Computed values

Task: estimate the SCAN result for SrMg6In2 in P4/mmm.
Answer: electronic DOS in a window of about ±0.4 eV centered on the Fermi energy 0.398 states/eV per atom

Q: What does PBEsol give for SrCuAgSiSSe$_3$ in P1, No. 1 (on the lattice of SrCuAgGeSSe3)?
A: The theoretical minimum direct band gap is 0.905 eV.

Q: What does PBEsol give for MoPAs in Cmc2$_1$, No. 36 (-1.5% biaxial strain in the (001) plane)?
A: The lowest optical phonon frequency at Γ (imaginary shown as negative) is 146.7 1/cm.

Q: What does HSE06 give for YScAl2N4 in P4mm?
A: The crystal density is 4.619 g/cm3, the mean distance to the closest neighbouring atom is 1.984 angstrom, the cell parameter a is 3.202 angstrom, the lattice constant c is 8.548 angstrom and the average distance from the Al site to its 6 nearest neighbors is 2.162 angstrom.

Q: What does PBEsol give for Ga2Al4P3N3 in P3m1?
A: The Voigt–Reuss–Hill shear modulus is 59.56 GPa, the Hill Young's modulus E$_H$ is 152.9 GPa, the single-crystal elastic constant C11 is 199.0 GPa, the single-crystal elastic constant C12 is 71.70 GPa, the single-crystal elastic constant C13 is 71.20 GPa and the single-crystal elastic constant C33 is 238.6 GPa.

Q: What does BEEF-vdW give for TiAgB in Cmcm, No. 63?
A: The cell volume per atom is 13.0 Å³/atom.

Task: estimate the r2SCAN result for tungsten phosphide (WP) in I4$_1$md, No. 109.
Answer: formation energy -0.38 eV atom⁻¹

Task: estimate the vdW-DF2 result for Ba4ZnCdAs4 in Cm (remark: doubtful: this method may have relaxed the cell to another structure than the given one).
Answer: formation energy -1.01 eV atom⁻¹

Task: estimate the r2SCAN result for In$_2$Ga$_3$As$_2$Sb$_3$ in Imm2, No. 44.
Answer: cell volume per atom 28.7 Å³/atom

Q: What does rVV10 give for HfTi$_3$S$_3$Se$_5$ in P3m1, No. 156?
A: The cell volume per atom is 22.3 Å³/atom.

Q: What does PBEsol give for LaSc2In2N5 in C2/m?
A: The incompressibility is 162 GPa.

Task: estimate the HSE06 result for Ba$_2$Sr$_2$CuPdO$_4$Se$_2$ in I$\bar{4}$m2, No. 119.
Answer: cell volume per atom 19.4 Å³/atom

Q: What does LDA give for IrRhAl$_2$ in Fm$\bar{3}$m, No. 225?
A: The theoretical electronic band gap is 0.00 eV.

Task: estimate the r2SCAN result for Mg4YSc3Ir2 in Amm2 (-1.5% biaxial strain in the (010) plane) (remark: doubtful: two programs disagree under PBEsol).
Answer: lattice constant c 21.01 angstrom

Q: What does HSE06 give for indium monotelluride-II (+3% shear strain between [001] and [110])?
A: The lowest optical phonon frequency at Γ (imaginary shown as negative) is 76.64 1/cm.

Q: What does r²SCAN+D3(BJ) give for BaB$_2$GeO$_6$ in R$\bar{3}$, No. 148 (+1.5% uniaxial strain along [0001], other dimensions held)?
A: The total (electronic + ionic) dielectric constant is 9.8.

Task: estimate the HSE06 result for calcium nitride (Ca$_3$N$_2$) in P$\bar{3}$m1, No. 164 (+1.2% biaxial strain in the (10-10) plane).
Answer: theoretical minimum direct band gap 2.815 eV, strain energy 0.738 meV atom⁻¹ and mean in-plane stress (negative in compression) 0.602 GPa
Experiment gives unstrained Ca3N2 (α, anti-bixbyite, Ia-3) a band gap of 1.55 eV.

Task: estimate the PET-OMat-S (machine-learned potential) result for RbNaIn2Si2 in P4mm.
Answer: lowest optical phonon frequency at Γ (imaginary shown as negative) 56.40 1/cm

Task: estimate the r2SCAN result for zirconium tin carbide MAX phase in P6$_3$/mmc, No. 194.
Answer: electronic DOS in a window of about ±0.2 eV centered on the Fermi energy 0.377 states/eV per atom

Q: What does HSE06 give for HfZrIr$_2$As$_2$ in P$\bar{4}$m2, No. 115?
A: The cell volume per atom is 18.8 Å³/atom.

Q: What does PBEsol give for YAgOSe in P4/nmm, No. 129?
A: The formation energy is -2.01 eV atom⁻¹.

Q: What does r2SCAN give for zinc hexafluorozirconate (ZnZrF$_6$) in R$\bar{3}$, No. 148?
A: The cell volume per atom is 14.8 Å³/atom.

Q: What does B3LYP give for Ga2Al3PAs4 in R3m?
A: The theoretical minimum direct band gap is 2.032 eV.

Q: What does r2SCAN give for Au$_3$TaSSe$_3$ in R3m, No. 160?
A: The m$_h$* (harmonic average over directions) is 0.452 m₀.